First-principles data

[r2SCAN with HSE06 band edges] Mg2CdZnS4 (I-42m), In on Cd's site (remark: further charges may be stable): unpaired electron count at charge +1 = 0.00, unpaired electron count at charge 0 = 1